Calculated properties

Formula	Space group	System	Theory	Remark	Surface energy [J/m²]
Cu2SiTe3	Imm2	(100) surface, 8.4 Å film	r2SCAN+SOC	doubtful: it includes the strain energy of another functional's geometry	0.30
Ga2In2BAs5	#8	(010) slab, 5.9 Å film	HSE	-	0.56
ZnCuLa4	#123	(110) slab, 5.2 Å film	HSE12	doubtful: it includes the strain energy of another functional's geometry	0.77
Y4SiSe3	#139	(100) slab, 8.6 Å film	HSE	doubtful: it includes the strain energy of another functional's geometry	0.61
double perovskite YSr2SbO6	-	(010) slab, 5.9 Å film	SG4	doubtful: it includes the strain energy of another functional's geometry	1.19
Mn3Fe2Co2	R3m	(11-20) surface, 4.8 Å film	MEAM (force field)	-	1.86
Ag5La4Ca	#123	(110) slab, 7.8 Å film	HISS	doubtful: it includes the strain energy of another functional's geometry	0.78
Ni3PtFe3Mn	#99	(110) slab, 3.7 Å film	SevenNet-0 (machine-learned potential)	-	1.50
Ni2Hf2Mg	#127	(100) slab, 14.4 Å film	HSE	doubtful: it includes the strain energy of another functional's geometry	2.01
FeSi-type AlPt	-	(001) slab, 9.7 Å film	vdW-DF2	doubtful: it includes the strain energy of another functional's geometry	1.01
Sn2Al3FeY3	#189	(10-10) slab, 12.4 Å film	r²SCAN	-	1.15
Al4Mg2Sr3	#12	(010) slab, 7.2 Å film	SevenNet-0 (machine-learned potential)	-	0.55
Au3BaGe	#107	(100) slab, 7.1 Å film	AM05	doubtful: it includes the strain energy of another functional's geometry	0.87
Cu4Ni3	#12	(100) slab, 4.1 Å film	GGA-PBEsol	-	2.12
ScTlGeCl6	P312	(11-20) surface, 13.4 Å film	LDA	doubtful: it includes the strain energy of another functional's geometry	0.32
Ga3NiBa	#107	(100) slab, 11.0 Å film	GGA-PBEsol	-	0.89
RbBrF2	#166	(11-20) slab, 6.8 Å film	optB88-vdW	doubtful: it includes the strain energy of another functional's geometry	0.23
CuAu2Ca2	#71	(100) slab, 4.2 Å film	GGA-PBEsol	-	0.98
GaPt2Mg4Si	#187	(11-20) slab, 4.3 Å film	GGA-PBEsol	-	1.20
WTi3	#63	(001) slab, 4.4 Å film	TM	doubtful: it includes the strain energy of another functional's geometry	2.36
Y5PtSe4	I4/mmm	(100) surface, 8.0 Å film	SOGGA	doubtful: it includes the strain energy of another functional's geometry	1.18
AgScSrSeTe2	#63	(010) slab, 14.1 Å film	vdW-DF3-opt2	doubtful: it includes the strain energy of another functional's geometry	0.73
Ga5As2Sb3	#119	(100) slab, 6.3 Å film	r2SCAN+rVV10	-	0.75
AgPt2Mg6	#164	(10-10) slab, 8.0 Å film	PET-MAD-S 1.6 (machine-learned potential)	-	1.13
Sn4CuCo	#123	(101) slab, 3.6 Å film	HSE	doubtful: it includes the strain energy of another functional's geometry	0.42
Au2NiMo	#99	(110) slab, 7.8 Å film	PET-OMat-S (machine-learned potential)	-	1.46
Mn4CrNb5	#123	(110) slab, 8.6 Å film	HSE	doubtful: it includes the strain energy of another functional's geometry	1.33
Ti2Zr2C3N	#166	(11-20) slab, 7.9 Å film	LDA	doubtful: it includes the strain energy of another functional's geometry	3.40
tristrontium diarsenide	#164	(0001) slab, 13.5 Å film	WC	doubtful: it includes the strain energy of another functional's geometry	0.51
RuRhCoAl3	P3m1	(11-20) surface, 6.2 Å film	HSE	doubtful: it includes the strain energy of another functional's geometry	2.53
Ru2CaO6	#162	(11-20) slab, 5.2 Å film	HSE	doubtful: it includes the strain energy of another functional's geometry	0.29
Co5Fe4	#139	(100) slab, 8.4 Å film	PET-OMat-S (machine-learned potential)	-	2.63